gas-phase ion-pair formation e⁻ + WCl5(py) → WCl5⁻ + pyridine⁺ + e⁻, py: pyridine
functional: PBE0-D3(BJ)//ωB97X-D3(BJ)
remark: not checked against measurements
minimum energy thermochemically required for the reaction at 0 K: 6.95 eV

gas-phase dissociative ionization e⁻ + V(NMe2)4 → V(NMe2)3 + NMe2⁺ (rearranged) + 2 e⁻
functional: r²SCAN-D4//ωB97X-D3(BJ)
remark: not checked against measurements
minimum energy thermochemically required for the reaction at 0 K: 9.02 eV

gas-phase dissociative ionization e⁻ + LaH(OiPr)2 → La(OiPr)2⁺ + H + 2 e⁻
functional: B2GP-PLYP-D3(BJ)//ωB97X-D3(BJ)
remark: not checked against measurements
minimum energy thermochemically required for the reaction at 0 K: 7.36 eV

the gas-phase dissociative ionization e⁻ + TeMe(NiPr2) → Te(NiPr2) + CH3⁺ + 2 e⁻
functional: PBE0-D3(BJ)//ωB97X-D3(BJ)
remark: not checked against measurements
minimum energy thermochemically required for the reaction at 0 K: 11.99 eV

gas-phase dissociative ionization e⁻ + As(NMe2) → As + NMe2⁺ (rearranged) + 2 e⁻
functional: PBE0-D3(BJ)//ωB97X-D3(BJ)
remark: not checked against measurements; a ground state's spin is unsure
minimum energy thermochemically required for the reaction at 0 K: 8.09 eV

gas-phase dissociative electron attachment e⁻ + Fe(iPr-amd)2 → Fe(iPr-amd) + iPr-amd⁻, iPr-amd: N,N'-diisopropylacetamidinato
functional: ωB97M-V//ωB97X-D3(BJ)
remark: not checked against measurements; a ground state's spin is unsure
minimum energy thermochemically required for the reaction at 0 K: 2.55 eV

the gas-phase dissociative ionization e⁻ + AlCl2(NMe2) → AlCl2 + NMe2⁺ (rearranged) + 2 e⁻
functional: B2GP-PLYP-D3(BJ)//ωB97X-D3(BJ)
remark: not checked against measurements
minimum energy thermochemically required for the reaction at 0 K: 9.74 eV

YCl2⁻ formation through loss of neutral NiPr2 in DEA to gaseous YCl2(NiPr2)
functional: B2GP-PLYP-D3(BJ)//ωB97X-D3(BJ)
remark: not checked against measurements
minimum energy thermochemically required for the reaction at 0 K: 2.46 eV

gas-phase dissociative ionization e⁻ + ScH(iPr)2 → Sc(iPr)2 + H⁺ + 2 e⁻
functional: r²SCAN-D4//ωB97X-D3(BJ)
remark: not checked against measurements
minimum energy thermochemically required for the reaction at 0 K: 16.80 eV

gas-phase ion-pair formation e⁻ + Cr(CO)4(CNMe) → Cr(CO)3(CNMe)⁻ + CO⁺ + e⁻, CNMe: methyl isocyanide
functional: PBE0-D3(BJ)//ωB97X-D3(BJ)
remark: not checked against measurements
minimum energy thermochemically required for the reaction at 0 K: 14.37 eV

gas-phase dissociative ionization e⁻ + MoCl2(NMe2) → MoCl2 + NMe2⁺ (rearranged) + 2 e⁻
functional: ωB97M-V//ωB97X-D3(BJ)
remark: not checked against measurements
minimum energy thermochemically required for the reaction at 0 K: 9.07 eV

gas-phase dissociative electron attachment e⁻ + P(iPr)3 → P(iPr)2 + iPr⁻
functional: B2GP-PLYP-D3(BJ)//ωB97X-D3(BJ)
remark: not checked against measurements
minimum energy thermochemically required for the reaction at 0 K: 3.04 eV

gas-phase dissociative electron attachment e⁻ + Y(NH2)(NEtMe)2 → Y(NEtMe)2 + NH2⁻
functional: B2GP-PLYP-D3(BJ)//ωB97X-D3(BJ)
remark: not checked against measurements
minimum energy thermochemically required for the reaction at 0 K: 3.51 eV

the gas-phase ion-pair formation e⁻ + ScCl2(OtBu) → ScCl(OtBu)⁺ + Cl⁻ + e⁻
functional: PBE0-D3(BJ)//ωB97X-D3(BJ)
remark: not checked against measurements
minimum energy thermochemically required for the reaction at 0 K: 7.84 eV

gas-phase dissociative ionization e⁻ + Ti(NMe2)3(O2CH) → Ti(NMe2)2(O2CH) + NMe2⁺ (rearranged) + 2 e⁻
functional: r²SCAN-D4//ωB97X-D3(BJ)
remark: not checked against measurements
minimum energy thermochemically required for the reaction at 0 K: 9.02 eV

the gas-phase dissociative electron attachment e⁻ + LaH(tBu)2 → La(tBu)2 + H⁻
functional: r²SCAN-D4//ωB97X-D3(BJ)
remark: not checked against measurements
minimum energy thermochemically required for the reaction at 0 K: 2.10 eV

gas-phase ion-pair formation e⁻ + Zr(NHtBu)(OMe)3 → Zr(OMe)3⁻ + NHtBu⁺ (rearranged) + e⁻
functional: ωB97M-V//ωB97X-D3(BJ)
remark: not checked against measurements
minimum energy thermochemically required for the reaction at 0 K: 8.67 eV

electron-impact ion-pair formation from gas-phase AsH2(NiPr2) yielding AsH2⁻ and rearranged NiPr2⁺
functional: ωB97M-V//ωB97X-D3(BJ)
remark: not checked against measurements
minimum energy thermochemically required for the reaction at 0 K: 5.56 eV

gas-phase dissociative ionization e⁻ + Ti(OMe)4(NHMe2) → Ti(OMe)4⁺ + HNMe2 + 2 e⁻
functional: ωB97M-V//ωB97X-D3(BJ)
remark: not checked against measurements
minimum energy thermochemically required for the reaction at 0 K: 9.47 eV

gas-phase dissociative ionization e⁻ + V(vinyl)4 → V(vinyl)3⁺ (rearranged) + C2H3 + 2 e⁻
functional: B2GP-PLYP-D3(BJ)//ωB97X-D3(BJ)
remark: not checked against measurements
minimum energy thermochemically required for the reaction at 0 K: 8.65 eV

gas-phase dissociative ionization e⁻ + SiI(NMe2)3 → SiI(NMe2)2 + NMe2⁺ (rearranged) + 2 e⁻
functional: ωB97M-V//ωB97X-D3(BJ)
remark: not checked against measurements
minimum energy thermochemically required for the reaction at 0 K: 9.92 eV

gas-phase dissociative attachment (e + SnCl4(OH2) → Cl + SnCl3(OH2)⁻, anion made up of weakly associated fragments)
functional: CCSD(T)//ωB97X-D3(BJ)
remark: not checked against measurements
minimum energy thermochemically required for the reaction at 0 K: -0.69 eV

reaction WCl5(NiPr2)(g) + e⁻ → WCl5⁺(g) + NiPr2(g) + 2e⁻
functional: PBE0-D3(BJ)//ωB97X-D3(BJ)
remark: not checked against measurements
minimum energy thermochemically required for the reaction at 0 K: 10.38 eV

gas-phase dissociative ionization e⁻ + BCl2(Me-amd) → BCl(Me-amd)⁺ + Cl + 2 e⁻, Me-amd: N,N'-dimethylacetamidinato
functional: CCSD(T)//ωB97X-D3(BJ)
remark: not checked against measurements
minimum energy thermochemically required for the reaction at 0 K: 9.91 eV

gas-phase dissociative electron attachment e⁻ + SiMe2(OEt)2 → SiMe(OEt)2 + CH3⁻
functional: CCSD(T)//ωB97X-D3(BJ)
remark: not checked against measurements
minimum energy thermochemically required for the reaction at 0 K: 4.02 eV

gas-phase dipolar dissociation e⁻ + Ni(CO)3(PH3) → Ni(CO)2(PH3)⁻ + CO⁺ + e⁻
functional: CCSD(T)//ωB97X-D3(BJ)
remark: not checked against measurements; some of this molecule's thresholds have a large triples correction
minimum energy thermochemically required for the reaction at 0 K: 14.79 eV

gas-phase dissociative ionization e⁻ + MnCp(CO)2(NCMe) → MnCp(CO)2 + MeCN⁺ + 2 e⁻, NCMe: acetonitrile
functional: r²SCAN-D4//ωB97X-D3(BJ)
remark: not checked against measurements; the double hybrid and the other functionals disagree; a ground state's spin is unsure
minimum energy thermochemically required for the reaction at 0 K: 13.08 eV

the gas-phase dissociative ionization e⁻ + SiF(NMe2)2 → SiF(NMe2) + NMe2⁺ (rearranged) + 2 e⁻
functional: r²SCAN-D4//ωB97X-D3(BJ)
remark: not checked against measurements
minimum energy thermochemically required for the reaction at 0 K: 7.92 eV

gas-phase ion-pair formation e⁻ + SbH(NEtMe)2 → SbH(NEtMe)⁻ + NEtMe⁺ (rearranged) + e⁻
functional: PBE0-D3(BJ)//ωB97X-D3(BJ)
remark: not checked against measurements
minimum energy thermochemically required for the reaction at 0 K: 6.20 eV

gas-phase dissociative ionization e⁻ + InMe(NMe2) → InMe + NMe2⁺ (rearranged) + 2 e⁻
functional: ωB97M-V//ωB97X-D3(BJ)
remark: not checked against measurements
minimum energy thermochemically required for the reaction at 0 K: 6.78 eV

the gas-phase ion-pair formation e⁻ + CuF(hfac) → CuF⁺ + hfac⁻ + e⁻, hfac: hexafluoroacetylacetonato
functional: B2GP-PLYP-D3(BJ)//ωB97X-D3(BJ)
remark: not checked against measurements
minimum energy thermochemically required for the reaction at 0 K: 9.70 eV

the gas-phase dissociative ionization e⁻ + PCl2(NiPr2) → PCl(NiPr2) + Cl⁺ + 2 e⁻
functional: PBE0-D3(BJ)//ωB97X-D3(BJ)
remark: not checked against measurements
minimum energy thermochemically required for the reaction at 0 K: 16.46 eV